Calculated properties

When Bi2CrPaO6 (P1) is calculated with r2SCAN+U, the mean electron mass is 3.70 m_e.
We ran r2SCAN+U+rVV10 on KCuFe2Cl8 (P-3) and found that its mean electron mass is 17.00 m_e.
When C6H9NO5S (P21) is calculated with r2SCAN+rVV10, the mean electron mass is 3.40 m_e.
When RbYVBr6 (P-31c) is calculated with r2SCAN+U+rVV10, the mean electron mass is 10.00 m_e.